Simulation summary

| Formula | System | Theory | Isotropic ¹⁴N hyperfine coupling a [MHz] | Axial ¹⁴N hyperfine coupling b (A∥ = a + 2b) [MHz] | Quadrupole coupling eQVzz/h of ¹⁴N [MHz] | Net spin on the atom (in its Voronoi cell) [electrons] |
|---|---|---|---|---|---|---|
| wurtzite AlN | complex of a nitrogen vacancy and a hafnium-on-aluminum substitution, charge 0, spin 1, about Cs symmetry, nucleus: N with 4 Al at 1.87 to 1.91 Å, 3.57 Å from the atom with the most spin, mean of 2 alike | PBEsol on HSE06 geometries | 9.47 | 1.27 | -0.17 | 0.059 |